compound  case  method  remark  result
an isolated pair of neutral He and Tl atoms  lowest electronic state found, head-on collision, by centre-of-mass energy  scalar-relativistic r²SCAN  not checked against measurements; lacks spin-orbit coupling, which matters here  minimum approach distance at an energy of 1 eV 1.893 angstrom; minimum approach distance at an energy of 3 eV 1.582 angstrom; minimum approach distance at an energy of 10 eV 1.253 angstrom; minimum approach distance at an energy of 30 eV 0.977 angstrom; minimum approach distance at an energy of 100 eV 0.700 angstrom
sulfur–ruthenium neutral-atom pair in isolation  head-on approach along the lowest potential curve found, at the stated c.m. energy  scalar-relativistic PBE0  not checked against measurements  minimum approach distance at an energy of 1000 eV 0.544 angstrom; minimum approach distance at an energy of 3000 eV 0.372 angstrom
titanium–cesium neutral-atom pair in isolation  head-on approach along the lowest potential curve found, at the stated c.m. energy  scalar-relativistic PBE0  not checked against measurements  minimum approach distance at an energy of 1000 eV 0.615 angstrom; minimum approach distance at an energy of 3000 eV 0.4318 angstrom
rubidium–lead neutral-atom pair in isolation  head-on approach along the lowest potential curve found, at the stated c.m. energy  scalar-relativistic ωB97M-V  not checked against measurements; lacks spin-orbit coupling, which matters here  minimum approach distance at an energy of 1 eV 2.474 angstrom; minimum approach distance at an energy of 3 eV 2.245 angstrom; minimum approach distance at an energy of 10 eV 1.910 angstrom; minimum approach distance at an energy of 30 eV 1.592 angstrom; minimum approach distance at an energy of 100 eV 1.256 angstrom
selenium–gold neutral-atom pair in isolation  head-on approach along the lowest potential curve found, at the stated c.m. energy  scalar-relativistic Hartree-Fock  not checked against measurements  minimum approach distance at an energy of 1000 eV 0.692 angstrom; minimum approach distance at an energy of 3000 eV 0.509 angstrom
calcium–niobium neutral-atom pair in isolation  head-on approach along the lowest potential curve found, at the stated c.m. energy  scalar-relativistic ωB97M-V  not checked against measurements  minimum approach distance at an energy of 1 eV 2.106 angstrom; minimum approach distance at an energy of 3 eV 1.865 angstrom; minimum approach distance at an energy of 10 eV 1.595 angstrom; minimum approach distance at an energy of 30 eV 1.341 angstrom; minimum approach distance at an energy of 100 eV 1.053 angstrom; minimum approach distance at an energy of 300 eV 0.811 angstrom
Al–Al pair (neutral atoms, isolated)  head-on approach along the lowest potential curve found, at the stated c.m. energy  scalar-relativistic PBE0  not checked against measurements  minimum approach distance at an energy of 1 eV 1.865 angstrom; minimum approach distance at an energy of 3 eV 1.727 angstrom; minimum approach distance at an energy of 10 eV 1.466 angstrom; minimum approach distance at an energy of 30 eV 1.133 angstrom; minimum approach distance at an energy of 100 eV 0.812 angstrom; minimum approach distance at an energy of 300 eV 0.594 angstrom
iodine–hafnium neutral-atom pair in isolation  head-on approach along the lowest potential curve found, at the stated c.m. energy  scalar-relativistic CCSD(T)  not checked against measurements; lacks spin-orbit coupling, which matters here; less sure, as one determinant describes the pair poorly  minimum approach distance at an energy of 1 eV 2.058 angstrom; minimum approach distance at an energy of 3 eV 1.980 angstrom; minimum approach distance at an energy of 10 eV 1.810 angstrom
chromium–silver neutral-atom pair in isolation  head-on approach along the lowest potential curve found, at the stated c.m. energy  scalar-relativistic ωB97M-V  not checked against measurements  minimum approach distance at an energy of 1000 eV 0.603 angstrom; minimum approach distance at an energy of 3000 eV 0.4213 angstrom
an isolated pair of neutral Co and Mo atoms  lowest electronic state found, head-on collision, by centre-of-mass energy  scalar-relativistic LDA  not checked against measurements  minimum approach distance at an energy of 1 eV 1.519 angstrom; minimum approach distance at an energy of 3 eV 1.468 angstrom; minimum approach distance at an energy of 10 eV 1.357 angstrom; minimum approach distance at an energy of 30 eV 1.203 angstrom; minimum approach distance at an energy of 100 eV 0.994 angstrom; minimum approach distance at an energy of 300 eV 0.795 angstrom
hydrogen–lead neutral-atom pair in isolation  head-on approach along the lowest potential curve found, at the stated c.m. energy  scalar-relativistic ωB97M-V  not checked against measurements  minimum approach distance at an energy of 300 eV 0.3871 angstrom; minimum approach distance at an energy of 1000 eV 0.2305 angstrom; minimum approach distance at an energy of 3000 eV 0.1341 angstrom
an isolated pair of neutral B and As atoms  lowest electronic state found, head-on collision, by centre-of-mass energy  scalar-relativistic LDA  not checked against measurements  minimum approach distance at an energy of 1 eV 1.346 angstrom; minimum approach distance at an energy of 3 eV 1.293 angstrom; minimum approach distance at an energy of 10 eV 1.168 angstrom; minimum approach distance at an energy of 30 eV 0.982 angstrom; minimum approach distance at an energy of 100 eV 0.730 angstrom; minimum approach distance at an energy of 300 eV 0.530 angstrom